r²SCAN gives Cl substituting for Si at the Σ3 (112)[1-10] symmetric tilt boundary in fluorite CoSi2 (substituting for Si 3.2 Å from the boundary plane, one solute atom per 1.04 nm²) (remark: not checked against measurements) a bulk-to-segregation-site energy difference for the solute, substitutional in bulk CoSi2 as reference (negative = exothermic segregation) of -0.19 eV.
r²SCAN predicts that an unsaturated bond on three-coordinate Si (nearest neighbors Ge, O and Si) near the boundary between SiO2 and the (001) face of Si0.5Ge0.5 strained to the lattice parameter of Si (0.7 Å into the Si0.5Ge0.5 from interface 2, total charge 0, reaction: Si-H + H2O → Si-OH + H2) (remark: one path at one site in one model; an end point may not be fully relaxed; not checked against measurements) has an energy of the initial state with respect to a lone neutral passivated site and a free H2O molecule of 0.17 eV, a relative energy of the transition structure (zero: neutral passivated defect alone + gaseous H2O) of 1.68 eV and a final-state energy EFS measured from the neutral passivated site and gas-phase H2O at infinite separation of 0.25 eV.
PBEsol on HSE06 geometries predicts that a cadmium-on-gallium substitution (Cd_{Ga}) in hexagonal gallium(III) nitride (charge 0, spin 1/2, about Cs symmetry, nucleus: Ga with 4 N at 1.93 to 1.94 Å, 1.94 Å from the atom with the most spin, mean of 2 alike) has a nuclear quadrupole coupling constant (NQCC) of gallium-69 of 7.70 MHz and a Voronoi spin population of the atom of 0.000 electrons.
r²SCAN predicts that an O vacancy with added F near the interface of SiO2 on Si(001) (model 3) (0.4 Å into the amorphous SiO2 from interface 1) (remark: one site in one model; the passivant doesn't stay bonded at the defect; its rebonding leaves an atom further out short of a bond; its depth differs with its charge; not checked against measurements) has an energy released on binding a free F atom, with the defect in charge state 0 both before and after of 4.75 eV, an energy required to remove F as a free atom with EF at the center of the Si bandgap of 4.75 eV and an Eb vs. free F atom (EF = EC of Si, positive if bound) of 4.75 eV.
ωB97M-V//r²SCAN+rVV10 predicts that the ligand transfer F* + AlCl(CH3)2 → Cl* + AlF(CH3)2, which hands Cl to a top Ga atom (originally bonded to 3 F and 2 O; already with 1 Cl in place of as many F) on fluorinated beta-Ga2O3(010), 11.6 F/nm² (1.37 nm² cell) (remark: not checked against measurements; other bonds change too; the ligand ends on another atom; the surface is metastable, as it has a lower form) has a ΔE_rxn from the most strongly bound state found to the separated products of 2.33 eV.
r²SCAN+rVV10 gives the band of the rock of CH2 bonded to C and Ru (mixed with the skeletal bend at CH bonded to two C, Pt and Ru; Ru-C stretch of CH bonded to two C, Pt and Ru; the lower in wavenumber of 2 such; one mode per cell) at the reacting site after the step Pt(MeCp)Me3 → C9H15Pt* + H* (Pt(MeCp)Me3 dissociates at a C-H bond of the ring's methyl) on Ru(0001) with no preadsorbed species (1.0 nm² cell) (remark: such values missed their lab check in r2SCAN+rVV10; the product may have lower forms) an ω_harm of 322 cm^-1 and an ω_harm (D in place of H) of 278 cm^-1.
DD-RSH-CAM gives a scandium-on-aluminum substitution (Sc_{Al}) in Al7BN8 (space group Cm) (an ordered alloy, on the 4b site with 4 N neighbours at a mean 1.90 Å) a shortest Sc–N separation, defect charge +2 of 1.99 Å, a displacement of Sc from the lattice site in charge state +2 of 0.54 Å, a shortest Sc–N separation, defect charge 0 of 1.99 Å, a displacement of Sc from the lattice site in charge state 0 of 0.09 Å, a shortest Sc–N separation, defect charge -1 of 2.05 Å and a displacement of Sc from the lattice site in charge state -1 of 0.16 Å.
r²SCAN+rVV10 predicts that the reaction Cl* + H* → HCl(g) (recombinative desorption) at two bonded surface atoms (In-Cl and As-H) on otherwise uncovered (110) surface of InAs (1.57 nm² cell) (remark: this method missed its lab check on barriers) has a forward reaction barrier, Ea,fwd of 1.21 eV and a reverse reaction barrier relative to the adsorbed product state of 0.33 eV.
HSE06 on r²SCAN geometries gives an O atom (bonded to 1 Ga and 3 Zn; 3.54 Å from the defect) at interstitial H (charge +1; as a hydroxyl; nearest metals Zn at 2.4 Å, Zn at 2.5 Å, Zn at 2.6 Å, Zn at 2.8 Å and Zn at 2.8 Å) in a-GaZnO (Ga:Zn = 1:5) (remark: such values missed their lab check; a learned potential made the glass) an oxygen-17 quadrupolar coupling C_Q of 2.57 MHz.
transition-state theory with Eckart tunneling on ωB97M-V//ωB97X-D3(BJ) predicts that the protolytic elimination of H2 from GeH3I + HI to form GeH2I2 in the gas phase (remark: this method missed its lab check on rates) has a log10 of the per-collision reaction probability at 100 °C in the high-pressure limit of -25.0, a log10 of the per-collision reaction probability at 200 °C in the high-pressure limit of -20.5, a log10 of the per-collision reaction probability at 300 °C in the high-pressure limit of -17.4 and a log10 of the per-collision reaction probability at 400 °C in the high-pressure limit of -15.3.
LAK on r²SCAN geometries gives an O atom (bonded to 1 In, 1 Ga and 1 Zn at 1.82 to 2.12 Å) in amorphous mixed oxide of indium, gallium and zinc in the atomic proportions 1:2:1 (defect-free, quenched sample 7) (remark: such values missed their lab check; a learned potential made the glass) an oxygen-17 quadrupolar coupling C_Q of 4.31 MHz.
r²SCAN gives an arsenic-on-silicon substitution complexed with a chlorine-on-carbon substitution (As_{Si}–Cl_{C}) in 4H-silicon carbide (4H polytype, charge -1, C1 but nearly Cs symmetry, atom: the defect's Cl, with 3 Si as neighbours) an ωE (stiffest axis, all other atoms clamped) of 326 cm^-1, a middle principal Einstein frequency of the atom with the rest of the lattice held fixed of 248 cm^-1 and a single-atom vibrational frequency in the softest direction with all other atoms frozen of 234 cm^-1.
rev-vdW-DF2 predicts that an ordered monolayer of the carboxylic acid C5H10O2 (R-COOH → RCOO* + ½ H2, R = butyl) on bare Ti(0001) (5.39 molecules per nm², 2 per cell) (remark: r2SCAN+rVV10's magnetism here may be an artefact; a carboxylate has bent over, and binds through its carbon too; without spin, though the layer may be magnetic) has a number of gauche defects in the chains of 0 per cell, a ⟨N_bonds⟩ (molecule–surface) of 9 per molecule, an avg. bond length, adsorbate O to substrate Ti of 2.12 Å and an avg. bond length, adsorbate C to substrate Ti of 2.40 Å.
GGA-PBEsol gives the band of the symmetric C-H stretch of CH3 bonded to Si (3 modes per cell) at the reacting site before the step O-SiMe3* + BCl3 → O-BCl2* + SiMe3Cl (earlier: SiMe3(NMe2) binds at O-H and loses NMe2 as HNMe2) on α-cristobalite SiO2(101) with 4.9 single silanols per nm² (1.6 nm² cell) (remark: such values missed their lab check in r2SCAN+rVV10) a harmonic vibrational frequency (intensity-weighted average) of 2945 cm^-1.
r²SCAN gives an O atom (neighbours Zn at 1.97 Å (which has 4 O), In at 2.10 Å (6 O), In at 2.19 Å (4 O), In at 2.42 Å (7 O); 3.58 Å from the defect) at an O vacancy (charge 0; the missing O was bonded to 3 In and 1 Ga; nearest metals In at 1.9 Å, In at 2.1 Å, In at 2.3 Å, Ga at 2.9 Å and Zn at 3.3 Å) in amorphous mixed oxide of indium, gallium and zinc in the atomic proportions 3:1:2 (remark: not checked against measurements; a learned potential made the glass; with the core hole its sign may differ) a ΔEB(O 1s, initial state) with respect to the pristine-film O average of -0.26 eV and an initial-state O 1s core-level shift (CLS) from the same atom's binding energy in the pristine structure of -0.30 eV.
r²SCAN-D4/SMD//B3LYP-D4 predicts that the aqueous Sn(OH)3-OSn(OH)3 + OH⁻ reaction (Sn–O cleavage, SnO2 cluster model) (4 further explicit waters, etchant at 1 mol/L, hydrolysis) (remark: this method missed its lab check; includes the metal's uptake of water; the metal may hold too few waters; forms with a further bridge, which can be much lower, were left out) has a ΔG(separated reactants → reactant complex) at 25 °C of -167.9 kJ/mol, a Gibbs energy of activation Δ‡G from separated reactants (tin–oxygen bond cleavage, T = 25 °C) of -121.1 kJ/mol and a ΔG of the product complex vs. separated reactants (25 °C) of -148.2 kJ/mol.
RPBE//r²SCAN+rVV10 gives the reaction NH2* → NH* + H* (ligand's decomposition on a metal; following NH3 → NH2* + H) on bare Ta(110) facet (1.23 nm² cell) (remark: not checked against measurements) a forward reaction barrier, Ea,fwd of 0.21 eV and an Ea,rev of 1.73 eV.
HSE06 on r²SCAN geometries predicts that a Zn atom (bonded to 3 O and 1 H; to 4 O without the defect; 1.97 Å from the defect) at an O vacancy holding two H (charge 0; as two H on metals; the missing O was bonded to 1 Ga and 3 Zn; nearest metals Ga at 1.8 Å, Zn at 2.1 Å, Zn at 2.2 Å, Zn at 3.1 Å and Zn at 3.2 Å) in amorphous Ga-Zn oxide (Ga:Zn = 1:2) (remark: such values missed their lab check; a learned potential made the glass; includes a lasting rearrangement of the glass) has a ⁶⁷Zn quadrupole coupling constant (C_Q) of 40.9 MHz.
r²SCAN ΔSCF on r²SCAN+rVV10 geometries gives a Cl atom (bonded to Ta; one of 5 alike) of intact adsorbed TaCl5 on Si(100)-2×1 surface saturated with H–Si–Si–OH dimers, all oriented the same way within a row (coverage 0.85 per nm²) (remark: not checked against measurements; the surface is metastable, as it has a lower form) a core-level Cl 2p3/2 binding-energy shift relative to Cl bonded to Ta in gaseous TaCl5, a mean over 5 such atoms of -2.53 eV, an initial-state effect on the chlorine 2p3/2 binding-energy shift with respect to Cl bound to Ta in gas-phase TaCl5, an average over 5 such atoms of -1.06 eV and a core-hole screening (final-state) term of the Cl 2p3/2 shift relative to Cl bonded to Ta in gaseous TaCl5, a 5-atom average of -1.47 eV.
r²SCAN predicts that an O atom (bonded to 4 Ga; 3.73 Å from the defect) at interstitial H (charge -1; as H on metal; nearest metals Ga at 1.7 Å, Zn at 1.7 Å, Ga at 3.0 Å, Ga at 3.1 Å and Ga at 3.2 Å) in a-GaZnO (Ga:Zn = 5:1) (remark: not checked against measurements; a learned potential made the glass; usually not the lowest form at this charge; includes a lasting rearrangement of the glass; without the cell's charged background, about 0.2 eV higher per unit of positive charge; with the core hole its sign may differ) has a ΔEB(O 1s, initial state) with respect to the pristine-film O average of 0.66 eV and an initial-state O 1s core-level shift (CLS) from the same atom's binding energy in the pristine structure of -0.25 eV.
LAK on r²SCAN geometries predicts that an O atom (bonded to 2 In and 2 Zn; to 2 In and 1 Zn without the defect; 3.45 Å from the defect) at interstitial H (charge -1; as H on metal; nearest metals Ga at 1.6 Å, In at 2.1 Å, In at 2.9 Å, Zn at 3.4 Å and Ga at 3.7 Å) in amorphous mixed oxide of indium, gallium and zinc in the atomic proportions 2:1:3 (remark: such values missed their lab check; a learned potential made the glass; usually not the lowest form at this charge; includes a lasting rearrangement of the glass; the sign means little, as η is near 1) has an oxygen-17 quadrupolar coupling C_Q of -2.61 MHz.
r²SCAN with HSE06 band edges predicts that I on As's site in InAl3As4 (space group P-43m) (an ordered alloy) (remark: a charge may not be stable; such peaks were too low in GaN) has a free-to-bound emission peak (radiative hole capture, initial q = +1) of 1.15 eV.
RPBE//r²SCAN+rVV10 gives the reaction Al(dmae)* + 2 F* → Al vacancy + AlF2(dmae)(g) (dmae = 2-dimethylaminoethoxide) at a top Al atom (originally bonded to 5 F) on (01-12) surface of α-AlF3 at its pentacoordinate site (1.92 nm² cell) (remark: not checked against measurements) a desorption energy of the volatile etch product of 2.19 eV.
transition-state theory on r²SCAN+rVV10 predicts that the reaction Si-O + H2S → Si-SH + H-O of one molecule with one Si-O bond in glassy HfSiO4 (at one 1.61 Å bond picked for a low transition state and for a low product, with the attacked Si bonded to 4 O, and the leaving O to 1 Si and 1 Hf at an angle of 137° to the bond) (remark: not checked against measurements; a learned potential made the glass; other bonds change too; the search is unsure in glasses with a metal; the highest of 2 saddles; the attacked bond doesn't fully break; a higher saddle may lie on the way; no tunnelling or back reaction) has a log10(r/s⁻¹) for the per-bond rate r at 400 °C and an equilibrium gas pressure of 1 bar of 3.8 and a log10(r/s⁻¹) for the per-bond rate r at 900 °C and an equilibrium gas pressure of 1 bar of 4.3.
harmonic transition-state theory on RPBE//rev-vdW-DF2 gives the dissociation of adsorbed Ta(CH3)3Cl2 into adsorbed Ta(CH3)3Cl and Cl on the I-covered, Si-terminated TaSi2(10-12) surface (6.5 I nm⁻²) (1.53 nm² cell) (remark: the surface itself rearranges; an adsorbed state may be short-lived; the saddle has no imaginary mode on a rigid slab; the layer rearranges into a higher form than its reference, and a lower one may exist; the search may have missed a lower arrangement of the layer; the saddle is mainly another motion than the bond's breaking; may be too fast, as any rise to the separated fragments isn't counted; the reactant is unbound in this method, so this means little) a log10 k_fwd (s⁻¹) at 200 °C of -19.0, a log10 k_fwd (s⁻¹) at 300 °C of -13.9 and a log10 k_fwd (s⁻¹) at 400 °C of -10.4.
optB88-vdW//rev-vdW-DF2 predicts that the reaction AlH(N(CH3)3)* → Al(N(CH3)3)* + H* on Al/Cu-terminated θ-CuAl2(101) (remark: the same calculation in rev-vdW-DF2 missed its lab check) has a forward barrier Ea,fwd, referenced to the adsorbed reactant of 0.31 eV.
r²SCAN+rVV10 predicts that one Ne atom in glassy La2Si2O7 (at one cell's bottleneck, in a ring of 4 La and 4 O atoms, centred 1.61 Å from the nearest atom of the undisturbed glass, closest contact Ne to O 2.23 Å) (remark: a learned potential made the glass; bonds of the glass change) has a hop length of 5.0 Å, a largest shift in position of a glass atom from before to after the hop of 0.3 Å, an Em of that single hop from its higher-energy site (coarser settings) of 0.98 eV and a migration energy Em for that individual jump from its deeper side, computed with coarser settings of 1.06 eV.
r²SCAN on r²SCAN+rVV10 geometries predicts that the reaction P-O + HBr → P-Br + H-O of one molecule with one P-O bond in P-doped silica glass (PSG, atomic P/Si = 1/8, Si32P4O74 supercell) (at one 1.55 Å bond picked as typical, with the attacked P bonded to 4 O, and the leaving O to 1 P and 1 Si at an angle of 152° to the bond) (remark: not checked against measurements; the glass is a bond-switching model) has a pre-reaction complex (PRC) formation energy from the free gas molecule and the empty glass host of 0.26 eV.
PBEsol on HSE06 geometries predicts that an yttrium-on-lanthanum substitution (Y_{La}) in A-lanthana (charge +1, spin 1/2, about C1 symmetry, nucleus: La with 7 O at 2.30 to 2.85 Å, 2.85 Å from the atom with the most spin) (remark: the isotropic part lacks core polarization) has an isotropic hyperfine constant a_iso of ¹³⁹La of -18.8 MHz and an axial component T of the ¹³⁹La A-tensor (A∥ = a_iso + 2T) of 7.18 MHz.
HSE06 on r²SCAN geometries predicts that an O atom (bonded to 2 In and 2 Zn; 3.80 Å from the defect) at interstitial H (charge -1; as a hydroxyl; nearest metals Zn at 2.4 Å, Zn at 2.4 Å, Zn at 2.7 Å, Zn at 2.7 Å and Zn at 3.0 Å) in a-InZnO (In:Zn = 1:5) (remark: such values missed their lab check; a learned potential made the glass; it may ionize in a larger cell; metals trap two of the electrons, and in HSE06 such forms are almost never as stable as charge +1; includes a lasting rearrangement of the glass) has an oxygen-17 quadrupolar coupling C_Q of -2.59 MHz.
TASK on r²SCAN geometries predicts that anatase TiO2 (I41/amd) with H on 3.12% of the O sites (1.8×10²¹ cm⁻³) (periodic array of neutral dopants, at the undoped r2SCAN lattice, no spin-orbit coupling) (remark: the same calculation in HSE06 missed its lab check) has an optical effective mass of electrons m*_opt of 1.29 m0 and a ħω_p of 1.40 eV.
vdW-DF2 gives SiHCl3 adsorbed on bare Pd(111) (coverage 0.95 per nm², reacted: split into SiCl3 (on Pd) and H (on Pd), 1 Si-H bond opened) (remark: the same calculation in r2SCAN+rVV10 missed its lab check; other products may be lower) a reactive adsorption energy relative to the gas-phase molecule (negative = exothermic) of -1.11 eV.